DFT results

Formula & System & Functional & Remark & Result \\
\hline
amorphous In-Ga-Zn oxide (In:Ga:Zn = 2:1:2) & O atom (bonded to 3 In and 1 Zn; 3.77 Å from the defect) at interstitial H (charge +1; as a hydroxyl; nearest metals Zn at 2.5 Å, Zn at 2.6 Å, In at 2.8 Å, In at 2.8 Å and In at 3.2 Å) & DFT-r2SCAN & such values missed their lab check; a learned potential made the glass; includes a lasting rearrangement of the glass & quadrupole coupling C_Q of ¹⁷O -2.73 MHz; field-gradient asymmetry η 0.63 \\
amorphous indium gallium oxide with an atomic In:Ga ratio of 1:5 & O atom (bonded to 1 In and 2 Ga at 1.82 to 2.38 Å), no defects, quench #4 & HSE06 on r2SCAN geometries & such values missed their lab check; a learned potential made the glass & quadrupole coupling C_Q of ¹⁷O -4.89 MHz \\
amorphous gallium zinc oxide with an atomic Ga:Zn ratio of 2:1 & O atom (bonded to 2 Ga and 2 Zn; to 1 Ga and 2 Zn without the defect; 3.29 Å from the defect) at an O vacancy holding one H (charge -1; as H on metal; the missing O was bonded to 3 Ga; nearest metals Ga at 1.2 Å, Ga at 1.8 Å, Ga at 2.8 Å, Ga at 2.9 Å and Zn at 3.5 Å) & LAK on r2SCAN geometries & such values missed their lab check; a learned potential made the glass; metals trap two of the electrons; the sign means little, as η is near 1 & quadrupole coupling C_Q of ¹⁷O -1.77 MHz \\
amorphous indium gallium oxide with an atomic In:Ga ratio of 2:1 & O atom (bonded to 3 In; 3.55 Å from the defect) at an O vacancy (charge +2; the missing O was bonded to 3 In and 1 Ga; nearest metals In at 2.3 Å, Ga at 2.4 Å, In at 2.5 Å, In at 3.2 Å and Ga at 3.5 Å) & DFT-r2SCAN & such values missed their lab check; a learned potential made the glass & quadrupole coupling C_Q of ¹⁷O 5.48 MHz; field-gradient asymmetry η 0.60 \\